Q: What does DFT (r2SCAN) give for ordered Ca₂Ge₀.₅Si₀.₅ (space group P4/mmm)?
A: The net magnetic moment is 0.00 μB per atom.

Q: What does DFT (r2SCAN) give for Na₃BeZn₂P₃ (space group Cmcm)?
A: The net magnetic moment is 0.00 μB per atom.

Task: estimate the DFT (r2SCAN) result for NaHfTaV₂Ge₂O (space group P4/nmm).
Answer: net magnetic moment 0.00 μB per atom

Task: estimate the DFT (r2SCAN) result for PbLu₂S₄ (space group Pnma).
Answer: net magnetic moment 0.00 μB per atom

Task: estimate the r2SCAN+rVV10 result for Li₂PaBr₆ (space group P3̄1m) (remark: the magnetic order is undecided).
Answer: net magnetic moment 0.11 μB per atom

Task: estimate the r2SCAN+rVV10 result for K₂MgSnS₄ (space group I4̄2m).
Answer: net magnetic moment 0.00 μB per atom

Task: estimate the DFT (r2SCAN) result for Zr₂Co₃Al (space group P6₃/mmc).
Answer: net magnetic moment 0.18 μB per atom

Q: What does r2SCAN+rVV10 give for PdTeSe (space group P3m1)?
A: The net magnetic moment is 0.00 μB per atom.

Task: estimate the DFT (r2SCAN) result for Ni₂Cr₃O₁₂ (space group P2₁/c).
Answer: net magnetic moment 0.00 μB per atom

Q: What does BEEF-vdW give for RHO-type zeolite SiO₂ (space group Im3̄m)?
A: The net magnetic moment is 0.00 μB per atom.

Q: What does r2SCAN+rVV10 give for Ba2BiAlSeS4 (space group Pnma)?
A: The net magnetic moment is 0.00 μB per atom.

Task: estimate the DFT (r2SCAN) result for Cs₃Ta₂As₄O₁₂Cl (space group R3̄).
Answer: net magnetic moment 0.00 μB per atom

Q: What does HSE06+D3 give for InPSe₂S₂ (space group P1)?
A: The net magnetic moment is 0.00 μB per atom.

Task: estimate the DFT (r2SCAN) result for CaThGe₃O₉ (space group R3̄).
Answer: net magnetic moment 0.00 μB per atom

Q: What does DFT (r2SCAN) give for spinel CuTi₂S₄?
A: The net magnetic moment is 0.11 μB per atom.

Task: estimate the DFT (r2SCAN) result for Hf₁₁Mn₂Os₈Ir₃ (space group P3̄m1).
Answer: net magnetic moment 0.20 μB per atom

Task: estimate the DFT (r2SCAN) result for Co2NiAl3 (space group P-3m1).
Answer: net magnetic moment 0.26 μB per atom

Q: What does DFT (r2SCAN) give for Zr₃Ta₂Ga₃C (space group Cmcm)?
A: The net magnetic moment is 0.00 μB per atom.

Q: What does DFT (PBEsol) give for Mg₂CdF₆ (space group P3̄1m)?
A: The net magnetic moment is 0.00 μB per atom.

Q: What does r2SCAN+U+rVV10 give for MnAlReO7 (space group P-3) (remark: the magnetic order is undecided)?
A: The net magnetic moment is 0.30 μB per atom.

Task: estimate the DFT (r2SCAN) result for Ca₂BeZn₃P₄ (space group C2/m).
Answer: net magnetic moment 0.00 μB per atom

Q: What does hybrid DFT (HSE06) give for In29Ir3O48 (space group R-3)?
A: The net magnetic moment is 0.00 μB per atom.

Task: estimate the DFT (r2SCAN) result for Cu₇HfTa₇TcN₁₆ (space group C2/m).
Answer: net magnetic moment 0.00 μB per atom

Q: What does DFT (r2SCAN) give for Hf₃Ge₂ (space group Cmmm)?
A: The net magnetic moment is 0.00 μB per atom.

Task: estimate the DFT (r2SCAN) result for Cs₄Cd₆S₉ (space group P1̄).
Answer: net magnetic moment 0.00 μB per atom

Q: What does DFT (r2SCAN) give for Cs2MgSn (space group Cmcm)?
A: The net magnetic moment is 0.00 μB per atom.

Task: estimate the r2SCAN+rVV10 result for Cs2Ba4Ag2Au21 (space group R-3m).
Answer: net magnetic moment 0.00 μB per atom

Task: estimate the hybrid DFT (HSE06) result for KGdN₂H₂ (space group R3̄m) (remark: the magnetic order is undecided).
Answer: net magnetic moment 0.00 μB per atom

Task: estimate the DFT (r2SCAN) result for SrZn₁₂ (space group Ima2).
Answer: net magnetic moment 0.00 μB per atom

Q: What does DFT (r2SCAN) give for Cr₄C₃N (space group Pmm2)?
A: The net magnetic moment is 0.00 μB per atom.

Task: estimate the DFT (r2SCAN) result for LuIr₄B₄ (space group P2/c).
Answer: net magnetic moment 0.00 μB per atom

Task: estimate the DFT (r2SCAN) result for Zr₂BeB₃ (space group R3̄).
Answer: net magnetic moment 0.00 μB per atom